Calculated properties

At the r²SCAN+DMFT at 600 K level, perovskite GdTiO3 (double counting: following, kelvin: 600) shows a percentage of magnetic-ion-derived states at the poorer edge of the DMFT gap Eg, reported as 0 if Eg is zero or set by a wide band of 84 %.
According to r²SCAN+DMFT at 600 K with a fixed double counting, Fe5GeB2 [I4/mcm] (double counting: fixed, kelvin: 600) has a percentage of magnetic-ion-derived states at the poorer edge of the DMFT gap Eg, reported as 0 if Eg is zero or set by a wide band of 0.00 %.
At the r²SCAN+DMFT at 600 K level, inverse trirutile Cr2WO6 (double counting: following, kelvin: 600) shows a percentage of magnetic-ion-derived states at the poorer edge of the DMFT gap Eg, reported as 0 if Eg is zero or set by a wide band of 27 %.
According to PBEsol+DMFT at 600 K, monoclinic Fe3CrV4O16 [C2] (double counting: following, kelvin: 600) has a percentage of magnetic-ion-derived states at the poorer edge of the DMFT gap Eg, reported as 0 if Eg is zero or set by a wide band of 1 %.
At the r²SCAN+DMFT at 600 K with a fixed double counting level, orthorhombic FeIr2 [Immm] (double counting: fixed, kelvin: 600) shows a percentage of magnetic-ion-derived states at the poorer edge of the DMFT gap Eg, reported as 0 if Eg is zero or set by a wide band of 0.00 %.
At the r²SCAN+DMFT at 600 K with a fixed double counting level, orthorhombic YCoNi [Imma] (double counting: fixed, kelvin: 600) shows a percentage of magnetic-ion-derived states at the poorer edge of the DMFT gap Eg, reported as 0 if Eg is zero or set by a wide band of 0.00 %.
According to r²SCAN+DMFT at 600 K with a fixed double counting, MnFe5 [Amm2] (double counting: fixed, kelvin: 600) has a percentage of magnetic-ion-derived states at the poorer edge of the DMFT gap Eg, reported as 0 if Eg is zero or set by a wide band of 0.00 %.
At the r²SCAN+DMFT at 600 K with a fixed double counting level, orthorhombic SmFe2Co2B [Cmm2] (double counting: fixed, kelvin: 600) (remark: 4f levels left out) shows a percentage of magnetic-ion-derived states at the poorer edge of the DMFT gap Eg, reported as 0 if Eg is zero or set by a wide band of 0.00 %.
At the r²SCAN+DMFT at 600 K with a fixed double counting level, hexagonal La2Co2Te [P6_3/mmc] (double counting: fixed, kelvin: 600) shows a percentage of magnetic-ion-derived states at the poorer edge of the DMFT gap Eg, reported as 0 if Eg is zero or set by a wide band of 0.00 %.
At the r²SCAN+DMFT at 600 K with a fixed double counting level, hexagonal ScFeGe [P-62m] (double counting: fixed, kelvin: 600) shows a percentage of magnetic-ion-derived states at the poorer edge of the DMFT gap Eg, reported as 0 if Eg is zero or set by a wide band of 0.00 %.
At the r²SCAN+DMFT at 600 K level, cubic Mn2VGe [Fm-3m] (double counting: following, kelvin: 600) shows a percentage of magnetic-ion-derived states at the poorer edge of the DMFT gap Eg, reported as 0 if Eg is zero or set by a wide band of 0.00 %.
According to r²SCAN+DMFT at 600 K with J = 1.25 eV and a fixed double counting, cubic Co24Pt5 [I-43m] (j: 1.25, double counting: fixed, kelvin: 600) has a percentage of magnetic-ion-derived states at the poorer edge of the DMFT gap Eg, reported as 0 if Eg is zero or set by a wide band of 0.00 %.
At the r²SCAN+DMFT at 600 K with a fixed double counting level, monoclinic VFe3Si2 [C2/m] (double counting: fixed, kelvin: 600) shows a percentage of magnetic-ion-derived states at the poorer edge of the DMFT gap Eg, reported as 0 if Eg is zero or set by a wide band of 0.00 %.
According to r²SCAN+DMFT at 600 K with a fixed double counting, Heusler Rh2MnSn [Fm-3m] (double counting: fixed, kelvin: 600) has a percentage of magnetic-ion-derived states at the poorer edge of the DMFT gap Eg, reported as 0 if Eg is zero or set by a wide band of 0.00 %.
At the r²SCAN+DMFT at 600 K with a fixed double counting level, tetragonal Co14Ni [P4_2/mnm] (double counting: fixed, kelvin: 600) shows a percentage of magnetic-ion-derived states at the poorer edge of the DMFT gap Eg, reported as 0 if Eg is zero or set by a wide band of 0.00 %.
According to r²SCAN+DMFT at 600 K with a fixed double counting, Co2AlSi [Fm-3m] (double counting: fixed, kelvin: 600) has a percentage of magnetic-ion-derived states at the poorer edge of the DMFT gap Eg, reported as 0 if Eg is zero or set by a wide band of 0.00 %.